{"compound": "InGaZnO4 (amorphous, low density, 5.24 g/cm³)", "system": "O atom (bonded to 2 In and 1 Ga; 3.11 Å from the defect) at an O vacancy (charge 0; the missing O was bonded to 2 In and 2 Zn; nearest metals In at 1.5 Å, Zn at 2.3 Å, In at 2.3 Å, Zn at 3.3 Å and Ga at 3.4 Å)", "method": "DFT-r2SCAN", "remark": "such values missed their lab check; a learned potential made the glass", "¹⁷O quadrupole coupling constant (C_Q) [MHz]": 5.16, "asymmetry ηQ of the quadrupole coupling tensor": 0.20}
{"compound": "missing O atom with N added, near the boundary of amorphous Al2O3 on amorphous InGa3Zn2O8", "system": "2.6 Å into the amorphous InGa3Zn2O8 from interface 1", "method": "DFT-r2SCAN", "remark": "one site in one model; not checked against measurements", "energy gain on capture of a free N atom (positive if bound) without change of the charge state +1 [eV]": 4.51, "energy gain on capture of a free N atom (positive if bound) without change of the charge state 0 [eV]": 3.99}
{"compound": "the reaction MoOI2* → MoI2* + O* on Si-terminated Mo3Si(110)", "method": "harmonic transition-state theory on optB88-vdW//rev-vdW-DF2", "remark": "the same calculation in rev-vdW-DF2 missed its lab check on barriers; the saddle has no imaginary mode on a rigid slab", "log10 of the forward rate coefficient in s⁻¹ at 200 °C": 3.6, "log10 of the forward rate coefficient in s⁻¹ at 300 °C": 5.2, "log10 of the forward rate coefficient in s⁻¹ at 400 °C": 6.3, "log10(k_rev/s⁻¹) at 300 °C, per site at unit coverages": 7.2}
{"compound": "the gas-phase reaction As(vinyl)3 → AsH(vinyl)2 + C2H2", "method": "CCSD(T)//PBE0-D3(BJ)", "remark": "not checked against measurements", "ΔH_rxn at 298 K [kJ/mol]": 154.7}
{"compound": "pristine p(2×2)-reconstructed Si(100) with buckled dimers", "system": "surface Si atom (bonded to 3 Si, and to Cl of the adsorbate; 0.3 Å below the adsorbate-free surface's top heavy atom) beside reacted BCl3 (split into BCl2 (on Si) and Cl (on Si)), coverage 0.85 per nm²", "method": "r2SCAN on r2SCAN+rVV10 geometries", "remark": "other products may be lower", "Si Bader charge (ground state) [e]": 0.67, "net Bader charge of the core-ionized silicon atom, core-hole charge included [e]": -0.50}
{"compound": "fragmentation of adsorbed CH2C(CH)N into CH2CN and CH adspecies on Si-terminated TaSi2(10-12)", "method": "r2SCAN+rVV10//rev-vdW-DF2", "remark": "not checked against measurements", "reaction energy at infinite separation of the adsorbed species [eV]": 0.30}
{"compound": "bare Cu(111)", "system": "band of the rock of CH2 bonded to C and S (mixed with the rock of CH3 bonded to C; one mode per cell) at the reacting site after the step EtSH → SEt* + H* (EtSH dissociates at a bond to H), 0.9 nm² cell", "method": "rev-vdW-DF2", "remark": "not checked against measurements; the product may have lower forms", "out-of-plane IR intensity per cell [km/mol]": 1.9}
{"compound": "gaseous hmds", "system": "name: bis(trimethylsilyl)aminyl radical", "method": "PBE0-D3(BJ)//ωB97X-D3(BJ)", "remark": "this method's mean absolute error is over its lab check's limit", "adiabatic EA [eV]": 2.44}
{"compound": "amorphous indium gallium zinc oxide with an atomic ratio of In:Ga:Zn = 4:2:3", "system": "H atom (of a hydroxyl; nearest O at 1.010 and 1.66 Å; its O has Ga at 1.93 Å (which has 4 O), In at 2.28 Å (6 O)) at interstitial H (charge +1; as a hydroxyl; nearest metals Ga at 2.4 Å, In at 2.7 Å, Ga at 2.8 Å, In at 2.8 Å and In at 2.8 Å)", "method": "DFT-r2SCAN", "remark": "such values missed their lab check, which had only other elements; a learned potential made the glass", "quadrupolar coupling C_Q(²H) [MHz]": 0.171, "asymmetry ηQ of the quadrupole coupling tensor": 0.05}
{"compound": "HfO2, polar orthorhombic phase (Pca21)", "system": "clamped to the polar phase's (011) plane at +3% biaxial strain, in its own lowest orientation", "method": "HSE06 on r2SCAN+rVV10 geometries", "remark": "not checked against measurements", "film energy relative to the polar orthorhombic phase (Pca2_1) film [meV per formula unit]": 0.0}
{"compound": "HfSiO4", "space_group": "I41/amd", "system": "Sn on Si's site", "method": "r2SCAN with HSE06 band edges", "remark": "the host's gap may be too narrow", "(0/−2) defect level above the top of the valence band [eV]": 5.36, "(0/−2) defect level below the bottom of the conduction band [eV]": 1.88}
{"compound": "SiH2N(CH3)2* dissociation to N(CH3)2* and SiH2* on the Si termination of ZrSi2(021) (c < a < b setting)", "method": "harmonic transition-state theory on r2SCAN+rVV10//rev-vdW-DF2", "remark": "the same calculation in rev-vdW-DF2 missed its lab check on barriers", "log10 of the forward rate coefficient in s⁻¹ at 200 °C": 6.2, "log10 of the forward rate coefficient in s⁻¹ at 300 °C": 7.1, "log10 of the forward rate coefficient in s⁻¹ at 400 °C": 7.8, "log10(k_rev/s⁻¹) at 300 °C, per site at unit coverages": 2.2}
{"compound": "polar orthorhombic (Pca21) Hf0.5Zr0.5O2 with Ti on 6.25% of the cation sites", "system": "(001) film at 0% biaxial strain, one quasi-random Hf15Zr15Ti2O64 cell", "method": "DFT (LDA)", "remark": "not checked against measurements", "average low-frequency dielectric constant at constant strain": 24.6, "static relative permittivity εr along the film normal at constant strain": 24.7, "average ion-clamped dielectric constant ε∞": 5.48, "ε11^S (static, a = long axis)": 21.7, "low-frequency dielectric constant along [010], clamped cell": 27.4, "polar-axis (c) static dielectric constant, strain-clamped": 24.7}
{"compound": "cubic yttrium sesquioxide", "space_group": "Ia-3, #206", "system": "O-site vacancy, charge +1, spin 1/2, about C1 symmetry, nucleus: Y with 5 O at 2.17 to 2.27 Å, 4.23 Å from the atom with the most spin", "method": "r2SCAN on HSE06 geometries", "remark": "hardly checked against measurements for such a metal; the orbital term is left out, and may be large; the isotropic part lacks core polarization", "isotropic hyperfine constant a of yttrium-89 [MHz]": -45.3, "A_dip(⁸⁹Y) (A∥ = A_iso + 2A_dip) [MHz]": -6.12}
{"compound": "bilayer of GaSe-type Ga2SSe (Se-Ga-Ga-S from the bottom) on H-MoTe2 sliding from AbA BaaB to AbA CbbC stacking", "system": "sites lettered from the bottom, anions in capitals, strained to a common lattice", "method": "r2SCAN+rVV10", "remark": "not checked against measurements", "cell parameter a [Å]": 3.600, "biaxial strain of the H-MoTe2 layer [%]": 1.8, "biaxial strain of the GaSe-type Ga2SSe (Se-Ga-Ga-S from the bottom) layer [%]": -1.76, "magnitude of the electrostatic potential step across a lone GaSe-type Ga2SSe layer on this lattice [V]": 0.215, "Δ(V_vac,top − V_vac,bottom) [mV]": 13.4, "2D switchable OOP polarization (half the absolute change in dipole moment per area) [pC/m]": 0.059}
{"compound": "ditungsten nitride", "space_group": "I4_1/amd, #141", "system": "randomly located nitrogen vacancy defects (V_N), 6.2 per 100 lattice sites, or 19% of the N sites", "method": "DFT-PBEsol", "Fermi-level DOS per atom [states/(eV atom)]": 0.47}
{"compound": "Y_W with an adjacent S vacancy in freestanding single-layer 2H-WS2", "method": "rev-vdW-DF2", "remark": "a further charge may be stable", "lowest-energy charge state for a mid-gap Fermi level [e]": -1}
{"compound": "4H-carborundum", "system": "La at the Si position, 4H polytype, quasi-cubic (k) Si site, charge -1, no free-carrier scattering, averaged over directions", "method": "r2SCAN + T-matrix and Boltzmann transport", "remark": "this method missed its lab check on dopants that give free carriers; the defect's scattering is probably a little low; rough, as it's largely extrapolated to long waves", "κph (T = 300 K, n_def = 1 × 10²¹ cm⁻³) [W m⁻¹ K⁻¹]": 36.5}
{"compound": "the reaction IrF6(g) + 3/2 CH3OH(g) → Ir(s) + 3/2 CO(g) + 6 HF(g)", "method": "optB88-vdW//rev-vdW-DF2", "remark": "this method missed its lab check, putting depositions too far uphill", "reaction energy without zero-point or thermal corrections [eV]": -3.37, "free energy change of the reaction at 200 °C, 1 bar of each gas [eV]": -7.01, "free energy change of the reaction at 300 °C, 1 bar of each gas [eV]": -7.71, "free energy change of the reaction at 400 °C, 1 bar of each gas [eV]": -8.41}
{"compound": "adlayer of dmpd on Ru(10-15)", "system": "1.69 nm² cell, dmpd: 2,4-dimethylpentadienyl", "method": "RPBE//rev-vdW-DF2", "remark": "not checked against measurements", "integral formation energy per adsorbate at 0.6 nm⁻², CH4(g)/H2(g) references [eV]": 5.74, "integral formation energy per adsorbate at 1.2 nm⁻², CH4(g)/H2(g) references [eV]": 5.98, "integral formation energy per adsorbate at 1.8 nm⁻², CH4(g)/H2(g) references [eV]": 6.58, "integral formation energy per adsorbate at 2.4 nm⁻², CH4(g)/H2(g) references [eV]": 7.08}
{"compound": "N on O's site in amorphous In-Ga-Zn oxide (In:Ga:Zn = 10:1:1)", "system": "at an O site originally bonded to Ga at 1.87 Å, In at 2.19 Å, In at 2.31 Å", "method": "DD-PBE0", "remark": "a learned potential made the glass; not checked against measurements, and a related check on crystals missed; one site in one model", "energy of reaction of ½N2 with the oxygen vacancy of charge 0 to give a filled site of charge -1 (Fermi level at the bottom of the conduction band, negative if energetically favourable) [eV]": 0.17, "energy of reaction of ½N2 with the oxygen vacancy of charge +2 to give a filled site of charge -1 (Fermi level at the bottom of the conduction band, negative if energetically favourable) [eV]": 0.51}
{"compound": "gas-phase dissociation Co(acac)3 → Co(acac)2 + acac", "system": "acac: acetylacetonato", "method": "PBE0-D3(BJ)//ωB97X-D3(BJ)", "remark": "not checked against measurements", "0 K bond dissociation energy [eV]": 1.57}
{"compound": "amorphous In-Ga-Zn oxide (In:Ga:Zn = 1:3:2)", "system": "Ga atom (neighbours O at 1.80, 1.82 and 1.83 Å; H at 1.74 Å; nearest metal Ga at 3.05 Å; 1.74 Å from the defect) at an O vacancy holding one H (charge 0; as H on metal; the missing O was bonded to 3 Ga; nearest metals Ga at 1.9 Å, Ga at 1.9 Å, Ga at 2.0 Å, Ga at 3.3 Å and Ga at 3.3 Å)", "method": "LAK on r2SCAN geometries", "remark": "not checked against measurements; a learned potential made the glass; it may ionize in a larger cell; the isotropic part lacks core polarization; this form is never the stable one in HSE06", "⁶⁹Ga isotropic HFC constant [MHz]": 182, "⁶⁹Ga principal hyperfine coupling (smallest in magnitude) [MHz]": 169, "⁶⁹Ga hyperfine principal value (intermediate in magnitude) [MHz]": 171, "principal ⁶⁹Ga hyperfine coupling constant of largest magnitude [MHz]": 205}
{"compound": "bare Al(100) surface", "system": "recoil ejection of Al from the surface, kick 50° from the outward normal at a random open azimuth to the Al atom, which has 8 Al-Al bonds to the surface and is outermost, 1.27 nm² cell at 0 K, one trajectory after a recoil of 7.923 eV", "method": "r2SCAN molecular dynamics", "PE gain (t = 81.27 fs) [eV]": 3.06, "PE gain (t = 98.91 fs) [eV]": 3.59, "PE gain (t = 121.01 fs) [eV]": 3.90}